DFT results

DFT-HSE06 run on MgNi₄As₂ in No. 136 finished: mean density of states in a window of roughly ±0.4 eV centred on EF = 0.396 states/eV per atom
DFT-HSE06 run on KTlO₂ in No. 166, (112̄0) surface plane, 5.2-Å-thick slab finished: average nearest-neighbor distance = 2.221 Å, film thickness t from the outermost nuclear positions = 3.901 Å, separation of the closest pair of atoms = 2.000 Å
SOGGA run on tetragonal spinel GeCu₂O₄, Ir_{Cu} defect, 1 out of 8 (remark: doubtful: the moment doesn't fit the electron count, so bands are partly filled on this k-mesh) finished: net magnetic moment of the simulation cell (spin only) = 0.833 Bohr magnetons, largest on-site spin moment = 0.519 Bohr magnetons
GW (G₀W₀@r²SCAN) run on ScGa₄Al₃N₈ in No. 8, Ga_{Al}× defect (site 2 of 3), supercell of 32 atoms finished: calculated maximum gap around the Fermi energy = 4.085 eV, calculated energy gap between occupied and unoccupied states = 4.085 eV